Calculated properties

triclinic Ag₁₃Zn₂ (P1̄, #2)
functional: r2SCAN+rVV10
mass per unit volume: 10.06 g/cm3
formation energy ΔEcp relative to the most competing phases: 53 meV/atom
cohesion energy: 2.93 eV atom⁻¹
N(EF): 0.28 per eV per atom

UFeIr2 (P4/mmm)
functional: r2SCAN
mass per unit volume: 17.57 g/cm3
formation energy ΔEcp relative to the most competing phases: 8 meV/atom
cohesion energy: 6.60 eV atom⁻¹
N(EF): 0.75 per eV per atom

tetragonal Ti₄AlBi₂ (I4/mcm, #140)
functional: r2SCAN
mass per unit volume: 7.40 g/cm3
formation energy ΔEcp relative to the most competing phases: -15 meV/atom
cohesion energy: 4.17 eV atom⁻¹
N(EF): 0.52 per eV per atom

tetragonal Be₇ZnSn₈Sb₁₆ (I4̄, #82)
functional: HSEsol
mass per unit volume: 5.69 g/cm3
formation energy ΔEcp relative to the most competing phases: 3 meV/atom

rhombohedral Li₆Pt₂Sn (R3̄m, #166)
functional: r2SCAN
mass per unit volume: 6.90 g/cm3
formation energy ΔEcp relative to the most competing phases: 9 meV/atom
cohesion energy: 3.20 eV atom⁻¹
N(EF): 0.19 per eV per atom

cubic Gd₃MgO (Pm3̄m, #221)
functional: r2SCAN
mass per unit volume: 7.27 g/cm3
formation energy ΔEcp relative to the most competing phases: 36 meV/atom
cohesion energy: 4.57 eV atom⁻¹
N(EF): 0.73 per eV per atom

L21 Ru₂TiSi
functional: r2SCAN
mass per unit volume: 8.73 g/cm3
cohesion energy: 6.45 eV atom⁻¹

rhombohedral ordered Hf₀.₂₅Ti₀.₇₅C (R3̄m, #166)
functional: r2SCAN
mass per unit volume: 7.15 g/cm3
formation energy ΔEcp relative to the most competing phases: 38 meV/atom
cohesion energy: 7.33 eV atom⁻¹
N(EF): 0.13 per eV per atom

tetragonal CaTaRh₂ (P4/mmm, #123)
functional: r2SCAN
mass per unit volume: 9.68 g/cm3
formation energy ΔEcp relative to the most competing phases: -19 meV/atom
cohesion energy: 5.76 eV atom⁻¹
N(EF): 0.68 per eV per atom

monoclinic LaTh₃S₄ (C2/m, #12)
functional: r2SCAN
mass per unit volume: 8.37 g/cm3
formation energy ΔEcp relative to the most competing phases: 10 meV/atom
cohesion energy: 6.33 eV atom⁻¹
N(EF): 0.54 per eV per atom

cubic ordered Ga₀.₂₅Al₀.₇₅As (I4̄3m, #217)
functional: r2SCAN
mass per unit volume: 4.09 g/cm3
formation energy ΔEcp relative to the most competing phases: 2 meV/atom
cohesion energy: 3.72 eV atom⁻¹

rhombohedral Sc₃CrO₆ (R3̄, #148)
functional: r2SCAN+U
mass per unit volume: 4.14 g/cm3
formation energy ΔEcp relative to the most competing phases: -7 meV/atom

YHf4N4 (I4/m)
functional: r2SCAN
mass per unit volume: 11.75 g/cm3
formation energy ΔEcp relative to the most competing phases: 81 meV/atom
cohesion energy: 7.11 eV atom⁻¹
N(EF): 0.28 per eV per atom

tetragonal BaTe₃ (P4̄2₁m, #113)
functional: r2SCAN
mass per unit volume: 5.97 g/cm3
formation energy ΔEcp relative to the most competing phases: 6 meV/atom
cohesion energy: 3.27 eV atom⁻¹

alpha-CaZn₂(PO₄)₂
functional: r2SCAN
mass per unit volume: 3.64 g/cm3
formation energy ΔEcp relative to the most competing phases: -20 meV/atom
cohesion energy: 5.14 eV atom⁻¹

cubic Tm₄Ir₇Ge₆ (Im3̄m, #229)
functional: r2SCAN
mass per unit volume: 14.33 g/cm3
formation energy ΔEcp relative to the most competing phases: -124 meV/atom
N(EF): 0.29 per eV per atom